We ran r²SCAN on orthorhombic Cd2Zn2SSeTe2 (space group No. 38) (remark: doubtful: it includes the strain energy of another functional's geometry) and found that its mixing energy relative to Cd4SSeTe2 and Zn4SSeTe2 in the Amm2 structure is 14.03 meV/atom.
We ran HSE on monoclinic Cd3ZnSSeTe2 (space group No. 6) (remark: doubtful: it includes the strain energy of another functional's geometry) and found that its mixing energy relative to Cd4SSeTe2 and Zn4SSeTe2 in the Amm2 structure is 11.30 meV/atom.